Simulation summary

Calculations on a free-standing (011) film of 7 cation layers cut from antipolar orthorhombic (Pbca) Hf0.5Zr0.5O2 (indexed on a 10.0 × 5.2 × 5.1 Å cell, Hf and Zr in alternate planes, bare) with one-shot HSE06 on r²SCAN+rVV10 orbitals and geometries (remark: this method missed its lab check; the k-mesh can miss a band edge) yield an ionisation energy (from the bulk band edge, face with the higher vacuum level) of 7.71 eV and an ionisation energy (from the bulk band edge, face with the lower vacuum level) of 7.67 eV.
Calculations on a free-standing (111) film of 3 cation layers cut from cubic P-43m HfO2 (bare, held to its symmetry) with one-shot HSE06 on r²SCAN+rVV10 orbitals and geometries (remark: this method missed its lab check; keeps its phase only while its symmetry is held; the k-mesh can miss a band edge) yield an ionisation energy (from the bulk band edge, face with the higher vacuum level) of 8.43 eV and an ionisation energy (from the bulk band edge, face with the lower vacuum level) of 8.40 eV.
Calculations on an isolated slab with 6 metal-atom layers built from bulk ferroelectric Pca21 ZrO2 in the (001) orientation (polar axis ∥ c, H2O coverage of 2 per 27 Å² cell on each face, face signs from as-cut P) with r²SCAN+rVV10 (remark: not checked against measurements; the film left that phase as it relaxed, and what it became depends on the search; sensitive to the arrangement of H; the k-mesh can miss a band edge) yield an ionisation energy (polarization's positive face) of 5.23 eV, an ionisation energy (polarization's negative face) of 5.57 eV, an electron affinity (polarization's positive face) of 0.69 eV, an electron affinity (polarization's negative face) of 1.03 eV and a computed band gap (counting any surface states) of 4.54 eV.